Calculated properties

HISS run on F dopant at the O site of amorphous In-Ga-O with cation ratio In:Ga = 3:1, at an O site originally bonded to Ga at 1.82 Å, In at 2.23 Å, In at 2.24 Å, Fermi level at the conduction band minimum, against ½F2 and ½O2 (remark: a learned potential made the glass; not checked against measurements; one site in one model) finished: charged-state formation energy (q = +1) = -1.17 eV
HISS run on interstitial hydrogen near the interface between SiO2 and Ge(001), 1.0 Å into the amorphous SiO2 from interface 2, bonded to 1 O at charge +1, bonded to 1 Ge at charge -1, Fermi level at the VBM of Ge, against H2 molecules (remark: one site in one model; the H stays a proton, with its electrons on the stack's own atoms; not checked against measurements) finished: ΔH_f (q = 0) = 1.17 eV
HISS run on interstitial C near the interface of nitrided SiO2 on the polar faces of 4H-SiC, 0.4 Å into the 4H-SiC from interface 1, the Si face, (0001), of 4H-SiC against nitrided SiO2, bonded to 4 Si at charge +2, bonded to 4 Si at charge -2, Fermi level at the VBM of 4H-SiC, against graphite (remark: one site in one model; the defect moves or rebonds away from this site; a charge may be bound only by the small cell; its depth differs with its charge; not checked against measurements) finished: ΔH_f (q = +2) = 2.65 eV
HISS run on V_Si near the Al2O3/Si(001) interface, 8.6 Å into the Si from interface 2, the lower (001) face of Si against Al2O3, at a site bonded to 4 Si, Fermi level at the VBM of Si, against Si (remark: one site in one model; a nearby site is lower; a lower state of another sort isn't counted; not checked against measurements) finished: ΔH_f (q = +2) = 4.42 eV
DFT-r2SCAN run on H interstitial (H_i) near the interface, o-Hf0.5Zr0.5O2(100) on a-Al2O3, 6.4 Å into the orthorhombic Hf0.5Zr0.5O2 from interface 1, bonded to 1 O at charge +1, bonded to 1 Hf + 2 Zr at charge -1, Fermi level at the VBM of orthorhombic Hf0.5Zr0.5O2, against H2 molecules (remark: one site in one model; not checked against measurements) finished: ΔH_f (q = +1) = -1.81 eV, ΔH_f (q = -1) = 4.34 eV
DFT-r2SCAN run on interstitial-type O defect near the boundary of non-crystalline SiO2 on non-crystalline InGaZnO4, 1.2 Å into the amorphous InGaZnO4 from interface 1, bonded to 1 In + 1 O at charge +2, bonded to 2 Ga + 1 In at charge -2, Fermi level at the VBM of amorphous InGaZnO4, against O2 molecules (remark: one site in one model; the defect moves or rebonds away from this site; not checked against measurements) finished: ΔH_f (q = 0) = 1.14 eV
DFT-HSE06 run on O interstitial (O_i) near the interface, o-Hf0.5Zr0.5O2(100) on a-SiO2, 0.8 Å into the amorphous SiO2 from interface 2, bonded to 1 O + 1 Si at charge +2, bonded to 1 Hf + 2 Si at charge -2, Fermi level at the VBM of orthorhombic Hf0.5Zr0.5O2, against O2 molecules (remark: one site in one model; not converged with the cell's size; not checked against measurements) finished: ΔH_f (q = -2) = 6.15 eV
r²SCAN+rVV10//rev-vdW-DF2 run on atomic Al adsorbed on Al/Cu-terminated θ-CuAl2(101) (remark: the same calculation in rev-vdW-DF2 missed its lab check) finished: E_f vs. bulk Al = -0.05 eV
HISS run on interstitial-type Cu defect near the boundary of non-crystalline Al2O3 on non-crystalline InGaZn4O7, 1.8 Å into the amorphous Al2O3 from interface 1, bonded to 4 O at charge +3, bonded to 4 O at charge +1, Fermi level at the VBM of amorphous InGaZn4O7, against fcc Cu (remark: one site in one model; not converged with the cell's size; a hybrid's energy for a metal is a doubtful reference; not checked against measurements) finished: ΔH_f (q = +3) = -5.14 eV, ΔH_f (q = +2) = -4.64 eV
DFT-r2SCAN run on interstitial H near the interface of HfO2/SiO2 on Si(001), 2.8 Å into the amorphous SiO2 from interface 3, the second interface of SiO2 with HfO2, bonded to 1 O at charge +1, bonded to 1 Hf at charge -1, Fermi level at the VBM of Si, against H2 molecules (remark: one site in one model; not checked against measurements) finished: ΔH_f (q = +1) = 0.24 eV, ΔH_f (q = -1) = 0.99 eV
rev-vdW-DF2 run on Ru(tmm)(CO) adsorbed on Al/Ru-terminated RuAl(110), tmm: trimethylenemethane (remark: this method missed its lab check) finished: formation energy referenced to solid Ru and gas-phase CH4, H2O and H2 = 4.57 eV
r²SCAN+rVV10//rev-vdW-DF2 run on RhO(MeCp) adsorbed on Rh(100) (remark: the same calculation in rev-vdW-DF2 missed its lab check; a bond is so stretched that an adsorbate may be little more than its pieces) finished: formation energy referenced to solid Rh and gas-phase CH4, H2O and H2 = 5.52 eV
RPBE//rev-vdW-DF2 run on Ru–cyclo[CH2CHCHCHCHCH] fragment on the Ru(10-15) surface carrying 11.8 preadsorbed O atoms per nm², 1.35 nm² cell (remark: the same calculation in rev-vdW-DF2 missed its lab check on clean surfaces; the layer rearranges into a higher form than its reference, and a lower one may exist; the search may have missed a lower arrangement of the layer) finished: formation energy relative to Ru(s), CH4(g) and H2(g) = 8.12 eV
optB88-vdW//rev-vdW-DF2 run on NH2 adsorbed on (321)-oriented Mo precovered with ethylbenzene at 1.2 × 10¹⁴ molecules/cm², 1.67 nm² cell, PhEt: ethylbenzene (remark: the same calculation in rev-vdW-DF2 missed its lab check on clean surfaces) finished: E_form using NH3 gas and H2 gas as references = -1.71 eV
HISS run on F on O's site in amorphous In-Ga-Zn oxide (In:Ga:Zn = 2:1:2), at an O site originally bonded to Zn at 2.00 Å, Zn at 2.10 Å, In at 2.15 Å, In at 2.18 Å, Fermi level at the conduction band minimum, against ½F2 and ½O2 (remark: a learned potential made the glass; not checked against measurements; one site in one model; includes a lasting rearrangement of the glass) finished: charged-state formation energy (q = -1) = 1.46 eV
DFT-r2SCAN run on interstitial-type O defect near the boundary of non-crystalline Al2O3 on non-crystalline In3GaZn2O8, 3.6 Å into the amorphous Al2O3 from interface 1, bonded to 1 Al + 1 In + 1 O at charge +1, bonded to 3 Al at charge -2, Fermi level at the VBM of amorphous In3GaZn2O8, against O2 molecules (remark: one site in one model; not converged with the cell's size; not checked against measurements) finished: ΔH_f (q = -1) = 1.96 eV